Simulation summary

* OSG (SiCOH) with one methyl group per three Si atoms (modeled as Si30C10O55H30), reaction Si-O + HBr → Si-Br + H-O of one molecule with one Si-O bond, at one 1.61 Å bond picked as typical, with the attacked Si bonded to 4 O, and the leaving O to 2 Si at an angle of 138° to the bond, with the molecule beside it, before it reacts: r2SCAN+rVV10 (remark: the glass is a bond-switching model) distance of the departing oxygen atom from the attacked silicon atom 1.61 Å, internuclear distance r between the attacked silicon and the bromine of the attacking molecule 4.40 Å, Br–H distance (Br from the molecule, H the transferred atom) 1.44 Å, O(leaving)–H(transferred) distance 3.43 Å